Compound  Space group  System  Method  Remark  Substitution energy [eV]
orthorhombic magnesium gallium aluminum oxide (MgGaAlO4)  Imma  Zn incorporated on the Mg sublattice (Zn_Mg), 1 of 4 replaced  DFT-PBEsol  -  2.49
Pb2TeS  R-3m  Cl substituting for S, 1 in 7  DFT-PBEsol  -  -0.13
ZrTi3Si8  Amm2  Sb substituting for Si (next to 4 Si and 4 Ti), 1 in 24  DFT (r2SCAN)  -  1.36
MgCdSi2As4  I-4  Sn substituting for As, 1 in 20  DFT-PBE  doubtful: it includes the strain energy of another functional's geometry  1.58
Na4HgP2  R-3m  As substituting for P, 1 in 8  DFT (LDA)  -  -0.16
cubic ordered Hf0.75Ti0.25N  Pm-3m  Nb incorporated on the Ti sublattice (Nb_Ti), 1 of 4 replaced  DFT (LDA)  doubtful: it includes the strain energy of another functional's geometry  1.39
trigonal GeC  P3m1  N incorporated on the C sublattice (N_C) (site 4 of 5), 1 of 20 replaced  SevenNet-l3i5 (machine-learned potential)  -  -0.94
ordered Hf0.5Ti0.5SSe  -  P incorporated on the S sublattice (P_S) in a sheet, 1 of 12 replaced  DFT (r2SCAN)  -  2.64
rhombohedral intermetallic HfOs  R-3m  Zr incorporated on the Hf sublattice (Zr_Hf), +2% (111) epitaxial strain, dopant fraction 1/16  PET-OMat-S (machine-learned potential)  -  0.28
monoclinic ordered Ge0.25Si0.75O2  C2  Al incorporated on the Si sublattice (Al_Si) (site 2 of 2), 1 of 6 replaced  DFT-PBEsol  doubtful  2.60
rhombohedral ordered Al0.5Ga1.5O3  R3  In incorporated on the Al sublattice (In_Al), 1 of 4 replaced  PET-OMat-S+D3(BJ) (machine-learned potential)  -  4.28
rhombohedral ordered Mg0.6Zn0.4O  R-3m  Al incorporated on the Zn sublattice (Al_Zn), 1 of 8 replaced  MACE-MPA-0 (machine-learned potential)  -  -1.87
InAlN2  R3m  Zn substituting for In, 1 in 7  MACE-MPA-0 (machine-learned potential)  -  0.27
CoNiSi4  R-3m  Au substituting for Ni, 1 in 4  DFT (r2SCAN)  doubtful: it includes the strain energy of another functional's geometry  2.50
SrZn2As2  P-3m1  Si substituting for As, 1 in 12  PET-MAD-S 1.6+D3(BJ) (machine-learned potential)  -  1.91
YAl2  Fd-3m  La substituting for Y, 1 in 8  r2SCAN+SOC  -  0.37